DFT results

crystal; symmetry; case; theory; remark; result
adsorbed manganese cluster of 6 atoms on clean AlN(10-10); -; non-reacted adsorption configuration; rev-vdW-DF2; "the same calculation in r2SCAN+rVV10 missed its lab check; a larger cell may hold a lower, longer shape"; energy of the heaped or upright form less the flat-lying form -0.12 eV
adsorbate-free Si(100) with tilted dimers in a p(2×2) arrangement; -; "band of the twist of CH2 bonded to C and N (mixed with the wag of CH2 bonded to C and N; 4 modes per cell) at the reacting site after the step Hf(NEtMe)4 → Hf(NEtMe)3* + NEtMe*, supercell cross-section 1.2 nm²"; GGA-PBEsol; "not checked against measurements; the product may have lower forms; rough, from few k-points"; infrared intensity (per cell, summed over both in-plane directions) 66 km/mol
gaseous InC4H12NO, the monomer of In2(C2H6NO)2(Me)4 (C2H6NO has SMILES CN(C)[O-]); -; from the crystal with space group P21/c, 2 formula units per primitive cell, hypothetical packing copied from the Ga analogue; rev-vdW-DF2; -; "dipole moment 2.30 D; lowest harmonic wavenumber 35 cm-1"
low-density a-InGaZnO4 (ρ = 5.24 g/cm³); -; "Ga atom (with a share of the trapped electrons; neighbours O at 1.90, 1.90 and 1.93 Å; nearest metal Ga at 2.44 Å; 1.62 Å from the defect) at an O vacancy (charge 0; the missing O was bonded to 2 Ga and 1 Zn; nearest metals Ga at 1.5 Å, Ga at 1.6 Å, Zn at 1.9 Å, Zn at 3.1 Å and Ga at 3.7 Å)"; LAK ΔSCF on r²SCAN geometries; "not checked against measurements; a learned potential made the glass"; core-level Ga 2p binding-energy shift (relative to its element's mean in the defect-free film) 0.11 eV
Zn_Ir in Ir(111) (site depth 2.2 Å); -; -; rev-vdW-DF2; -; "height of Zn above the clean surface's top atoms -2.22 Å; displacement of Zn from the lattice site 0.04 Å; distance from Zn to the nearest Ir 2.69 Å; Bader charge of Zn 0.64 e; largest displacement of a host atom 0.03 Å"
In-Ga-Zn oxide (amorphous, 1:3:2 metal atomic ratio); -; "Zn atom (bonded to 3 O; to 4 O without the defect; 3.59 Å from the defect) at an O vacancy holding two H (charge +2; as one H on metal and a hydroxyl; the missing O was bonded to 2 In and 1 Ga; nearest metals Ga at 1.9 Å, In at 2.1 Å, In at 2.2 Å, Ga at 3.2 Å and Ga at 3.2 Å)"; r2SCAN meta-GGA; "such values missed their lab check; a learned potential made the glass"; "quadrupole coupling C_Q of ⁶⁷Zn 50.2 MHz; field-gradient asymmetry η 0.40"
oxygen vacancy close to the interface between amorphous Al2O3 and (-201) β-Ga2O3; -; 2.6 Å into the amorphous Al2O3 from interface 2, at a site bonded to 3 Al, Fermi level at the VBM of β-Ga2O3, against O2 molecules; HSE06 hybrid DFT; "one site in one model; includes a wider rearrangement of the stack; not converged with the cell's size; a lower structure may be missing; not checked against measurements"; formation energy (charge +2) -1.46 eV
an extra Mo atom in amorphous TaB2; -; relaxed from the largest voids, mean over sites; r2SCAN meta-GGA; "not checked against measurements; a learned potential made the glass"; solution energy (against bulk Mo) 0.45 eV
gaseous V(O)Me⁻; -; quartet, anion of: methyloxovanadium; ωB97X-D3(BJ); -; "Hirshfeld charge on the V atom -0.07 e; Hirshfeld charge on the O atom -0.54 e; Hirshfeld charge on the methyl ligand -0.40 e; Hirshfeld spin population on the V atom 3.01; Hirshfeld spin population on the O atom -0.09; Hirshfeld spin population on the methyl ligand 0.07"
isolated slab with 3 metal-atom layers built from bulk antipolar Pbca Hf0.5Zr0.5O2 in the (210) orientation; -; hkl relative to a 10.0 Å × 5.2 Å × 5.1 Å cell, alternating Hf and Zr cation planes, unpassivated; one-shot HSE06 on r²SCAN+rVV10 orbitals and geometries; not checked against measurements; energy of the crystal that it was cut from relative to the bulk monoclinic (P21/c) phase 55.1 meV per cation
α-quartz SiO2; P3221; C on Si's site, in its lowest form at each charge; HSE06 hybrid DFT; not checked against measurements; "change in formation energy at a hydrostatic volume change of -1.5% (charge 0) -109 meV; change in formation energy at a hydrostatic volume change of +1.5% (charge 0) 112 meV; change in formation energy at -2% biaxial strain in the (001) plane (charge 0) -251 meV; change in formation energy at +2% biaxial strain in the (001) plane (charge 0) 268 meV; change in formation energy at -1% strain under uniaxial stress along [100] in the most favourable orientation (charge 0) -75 meV; change in formation energy at +1% strain under uniaxial stress along [100] in the most favourable orientation (charge 0) 32 meV"
Ti2AlN; P63/mmc; Co migration by the interstitial mechanism; optB86b-vdW on r²SCAN geometries; not checked against measurements; "migration barrier (within the (001) plane) 0.39 eV; upper bound on the migration barrier (in all three dimensions) 5.21 eV; solution energy at the highest saddle (against bulk Co) 1.59 eV"
amorphous oxide of In and Zn in the atomic ratio 1:3; -; "In atom (bonded to 5 O; 2.58 Å from the defect) at interstitial H (charge +1; as a hydroxyl; nearest metals Zn at 2.5 Å, In at 2.6 Å, Zn at 2.6 Å, Zn at 2.6 Å and Zn at 2.6 Å)"; HSE06 on r²SCAN geometries; "such values missed their lab check, which had only other elements; a learned potential made the glass"; quadrupole coupling C_Q of ¹¹⁵In 291 MHz
amorphous oxide of Ga and Zn in the atomic ratio 1:5; -; "Zn atom (neighbours O at 1.94, 1.96, 1.99 and 2.11 Å; nearest metal Zn at 2.89 Å; 3.43 Å from the defect) at interstitial H (charge 0; as H on metal; nearest metals Zn at 1.7 Å, Zn at 1.7 Å, Ga at 2.9 Å, Zn at 3.0 Å and Zn at 3.1 Å)"; HSE06 on r²SCAN geometries; "a learned potential made the glass; the structure isn't a minimum in HSE06; the isotropic part lacks core polarization; this form is never the stable one in HSE06"; "isotropic ⁶⁷Zn hyperfine coupling -9.8 MHz; principal ⁶⁷Zn hyperfine value (smallest in size) -8.8 MHz; principal ⁶⁷Zn hyperfine value (middle in size) -9.4 MHz; principal ⁶⁷Zn hyperfine value (largest in size) -11.1 MHz"
bare a-HfO2; -; reaction Hf(hfac)* + Hhfac(g) → Hf(hfac)2* + H* (on O) at a top Hf atom (originally bonded to 5 O), 1.19 nm^2 surface supercell; ωB97M-V//r²SCAN+rVV10; "not checked against measurements; a state may be metastable; crowded by its periodic images; one patch of a glass that a learned potential made"; reaction energy of the ligand's uptake -1.55 eV
gas-phase reaction InF2I⁻ → InFI⁻ + F; -; -; ωB97M-V//ωB97X-D3(BJ); not checked against measurements; dissociation energy at 0 K 3.59 eV